Computed values

harmonic transition-state theory on optB88-vdW//rev-vdW-DF2 predicts that the step in which adsorbed CH3CH2OH and adsorbed F react to give adsorbed CH3CH2O and adsorbed HF on Ru(0001) (remark: the same calculation in rev-vdW-DF2 missed its lab check on barriers) has a log10 kb (s⁻¹ per site, unit coverages) at 300 °C of 11.4.

harmonic transition-state theory on optB88-vdW//rev-vdW-DF2 gives SiH3Br* → SiH3* + Br* on the Si-terminated (10-11) surface of hexagonal MoSi2 (remark: the same calculation in rev-vdW-DF2 missed its lab check on barriers; the surface itself rearranges; the saddle is mainly another motion than the bond's breaking; further bonds break past the saddle) a log10 kb (s⁻¹ per site, unit coverages) at 300 °C of 2.4.

harmonic transition-state theory on r2SCAN+rVV10//rev-vdW-DF2 predicts that the reaction Ti(CH3CH(CH3)O)4(NH3)* → Ti(CH3CH(CH3)O)3(NH3)* + CH3CH(CH3)O* on N/Ti-terminated TiN(100) (remark: the same calculation in rev-vdW-DF2 missed its lab check on barriers; a lower minimum than the products' lies just after the saddle) has a log10 kb (s⁻¹ per site, unit coverages) at 300 °C of 8.3.

harmonic transition-state theory on optB88-vdW//rev-vdW-DF2 gives the splitting of surface-bound Rh(CH3C(CH2)CH3)(PF3)2 into Rh(PF3)2 and CH3C(CH2)CH3 adsorbates on the aluminum/rhodium-terminated (110) face of RhAl (remark: the same calculation in rev-vdW-DF2 missed its lab check on barriers; no saddle was found on the path) a log10 kb (s⁻¹ per site, unit coverages) at 300 °C of 10.1.

harmonic transition-state theory on RPBE//rev-vdW-DF2 gives the breakup of surface-bound SiI2 into surface-bound SiI and I fragments on (021)-oriented, Si-terminated C49 TiSi2 (crystal axes chosen so that a < c < b) (remark: the saddle has no imaginary mode on a rigid slab) a log10 kb (s⁻¹ per site, unit coverages) at 300 °C of 3.8 and a log10 of the reactive sticking coefficient at 300 °C of 0.0.

harmonic transition-state theory on rev-vdW-DF2 gives the reaction cyclo[CCCHCHCH]* → CHCHCCCH* on Co/Si-terminated CoSi(100) precovered with 16.2 Si per nm² (surface cell area 1.17 nm²) (remark: this method missed its lab check on clean surfaces' barriers; the surface itself rearranges; the layer rearranges into a lower form than its reference; an adsorbed state may be short-lived; the barrier may be far too high, as the path may not begin at the reactant's lowest pose; the layer is metastable) a 300 °C reverse rate constant, log10(k/s⁻¹) of -0.9.

harmonic transition-state theory on RPBE//rev-vdW-DF2 gives the reaction iPr-dad* → 2 CH3CH(CH3)NCH* on Ni/Si-terminated NiSi(111) (iPr-dad: 1,4-diisopropyl-1,4-diazabutadiene) (remark: the barrier may be too low, as DFT didn't follow the whole path) a log10 kb (s⁻¹ per site, unit coverages) at 300 °C of 5.5 and a log10 of the reactive sticking coefficient at 300 °C of -0.6.

harmonic transition-state theory on RPBE//rev-vdW-DF2 predicts that the reaction Al(CH3CH(CH2)CH3)3* → Al(CH3CH(CH2)CH3)2* + CH3CH(CH2)CH3* on Al-terminated Al3Ti(110) has a log10 kb (s⁻¹ per site, unit coverages) at 300 °C of 4.2 and a log10 of the reactive sticking coefficient at 300 °C of -12.8.